Calculated properties

Formula & Symmetry & Case & Theory & Remark & Result \\
\hline
TaAu & P4/mmm & - & rMS-RPBEl & - & volume per atom 17.1 Å3/atom \\
V3SnGe5 & C2 & - & BLYP & doubtful: it includes the strain energy of another functional's geometry & ΔH$_{mix}$ relative to VGe$_{2}$ (P6222) and VSn$_{2}$ (P6222) 29.29 meV/atom \\
AlGa$_{2}$Ni$_{4}$Y & R$\bar{3}$m, no. 166 & - & r2SCAN & - & single-crystal elastic constant C33 157.0 GPa; single-crystal elastic constant C44 56.93 GPa; Poisson's ratio from the Hill-averaged bulk and shear moduli 0.303; polycrystalline longitudinal sound velocity 5.369 km/s; transverse sound velocity v$_{t}$ of the polycrystalline aggregate 2.856 km/s; θ$_{D}$ from the mean sound velocity 392.3 K \\
Au$_{2}$Nb & P6/mmm, no. 191 & - & rev-vdW-DF2 & doubtful: it includes the strain energy of another functional's geometry & E$_{f}$ -0.22 eV per atom \\
SrSnS2 & Pmn21 & (100) surface, 6.2 Å film & HSE06 & doubtful: it includes the strain energy of another functional's geometry & surface formation energy 0.77 J/m2 \\
CdGaSbSe & R3m, no. 160 & - & HSE06 & - & calculated direct band gap 0.875 eV; m$_{h}$* (harmonic average over directions) 0.124 m0 \\
Mo3Co2NiSi3 & P3m1 & (11-20) surface, 5.7 Å film & PET-OMat-S (machine-learned potential) & - & surface formation energy 1.84 J/m2 \\
Sc4RhPd2In & R-3m & Zn substituting for Pd, 1 in 8 & PBEsol & - & electronic density of states near the Fermi level (within about 0.4 eV) 0.670 states/eV per atom \\
thorium monocarbide & - & (001)-cut slab, ~8 Å thick, outermost Th replaced by Zr & v2-sregTM & - & electronic density of states near the Fermi level (within about 0.2 eV) 0.602 states/eV per atom \\
B$_{12}$CaSn & Fm$\bar{3}$m, no. 225 & - & HSE06 & - & calculated widest gap in the density of states around E$_{F}$ 0.924 eV; calculated HOMO-LUMO energy gap ΔE$_{HL}$ 0.924 eV \\
Ir$_{2}$VZn & P4/mmm, no. 123 & (110) slab, 3.9-Å-thick slab & HSEsol & - & calculated E$_{g}$ 0.00 eV \\
Co$_{3}$RhY$_{2}$ & R$\bar{3}$m, no. 166 & - & r2SCAN & not the ground state & magnetization M 0.63 Bohr magnetons per atom \\